Calculated properties

amorphous SiO2 surface with a coverage of 4.1 OH/nm², etch step (*O)2SiF2 + CH2F2(g) → (*O)SiF3 + *OCH2F (CH2F2 breaking the Si-O back bond; once the site has reacted with 1 HF), reacting Si: initial d(Si-F) = 1.57, 1.58 Å, d(Si-O) = 1.60, 1.61 Å, 1.61 Å bond broken, 1.45 nm² supercell | r2SCAN+rVV10 (remark: one patch of a glass that a learned potential made; one site of one small amorphous model; the surface is metastable, as it has a lower form) | vacuum-referenced highest occupied eigenvalue of the slab prior to the step: -8.03 eV | lowest unoccupied level of the slab relative to the vacuum level before reaction: -1.70 eV | change in surface-normal dipole per cell at the TS vs. the pre-reaction surface (outward positive): -0.05 e Å
(2×1)-reconstructed Si(100) with one H on every dimer atom after H→Cl exchange of 3.4 per nm², 1.18 nm² slab cell | HSE06//r2SCAN+rVV10 (remark: r2SCAN+rVV10 missed its lab check on level shifts) | valence band edge of the slab, referenced to the vacuum level: -6.18 eV | LUMO level of the slab relative to vacuum: -4.37 eV